- O vacancy with 2 added F atoms near the amorphous Al2O3/amorphous InGaZn4O7 interface, 1.0 Å into the a-InGaZn4O7 from interface 1: DFT-r2SCAN (remark: one site in one model; a lower structure may be missing; not checked against measurements) E_bind (>0 if bound) with respect to 2 separate F_i at 7.0 Å inside a-InGaZn4O7, EF at the a-InGaZn4O7 valence-band maximum 0.75 eV, E_bind (>0 if bound) with respect to 2 separate F_i at 7.0 Å inside a-InGaZn4O7, EF at the a-InGaZn4O7 mid-gap 0.75 eV, dissociation energy into 2 separate interstitial F atoms 7.0 Å into amorphous InGaZn4O7 (positive if bound), Fermi level at the conduction band minimum of amorphous InGaZn4O7 0.75 eV